PbInClI$_2$, atomically thin sheet | TASK | IP: 5.91 eV